{"formula": "bulk HfF4 crystal", "sg": "C2/c", "case": "etch reaction HfF4(s) + iPrOH(g) → HfF3(OiPr)(g) + HF(g)", "xc": "r2SCAN+rVV10", "overall reaction energy per atom removed [eV]": 3.07}
{"formula": "fluorine-terminated m-HfO2(-111) with a F surface density of 18.3 nm⁻²", "case": "reaction Hf* + 4 F* + 4 SiBr4(g) → Hf vacancy + HfBr4(g) + 4 SiFBr3(g) at a top Hf atom (originally bonded to already come out onto the surface, 6.3 Å from its site, and has 6 F), on a reconstructed surface, cell area 1.31 nm²", "xc": "HSE06-D3(BJ)//r2SCAN+rVV10", "remark": "r2SCAN+rVV10 missed its lab check on which materials etch; the surface has many rebuilt forms, and lower ones may exist; the surface is metastable, as it has a lower form", "overall reaction energy per atom removed [eV]": 1.44}
{"formula": "fluorinated wurtzite ZnO(10-10), with 11.9 F per nm²", "case": "reaction Zn* + 2 F* + en(g) → Zn vacancy + ZnF2(en)(g) (en = ethylenediamine) at a top Zn atom (originally bonded to 4 F and 1 O), 1.34 nm² cell", "xc": "r2SCAN+rVV10", "remark": "not checked against measurements; the surface is metastable, as it has a lower form", "overall reaction energy per atom removed [eV]": 1.05}
{"formula": "fluorinated β-Ga2O3 (010) surface with an F coverage of 11.6 nm⁻²", "case": "reaction Ga* + 3 F* + 3 SiBr4(g) → Ga vacancy + GaBr3(g) + 3 SiFBr3(g) at a top Ga atom (originally bonded to 3 F and 2 O), simulation cell with a 1.37 nm² cross-section parallel to the surface", "xc": "ωB97M-V//r2SCAN+rVV10", "remark": "r2SCAN+rVV10 missed its lab check on which materials etch; the surface is metastable, as it has a lower form", "overall reaction energy per atom removed [eV]": 1.71}